First-principles data

## adsorbate-free (111) surface of CoSi2 with Si/Co/Si as its top three atomic layers, Ti atom (bonded to 4 Br, and to Co and 3 Si of the surface) of intact adsorbed TiBr4, coverage 0.91 per nm²
r²SCAN+rVV10 results
remark: partly dissociated, with a bond stretched by over 18%; at best metastable, as a reacted form is lower
min. Ti-Br bond distance: 2.36 Å
longest Ti–Br bond: 2.89 Å
r(Ti_ads–Co_surf): 2.38 Å
shortest adsorbate–surface Ti–Si distance: 2.87 Å
d_max(Ti–Si_surf): 3.04 Å
vertical position with respect to the top non-H surface atom prior to adsorption: 1.9 Å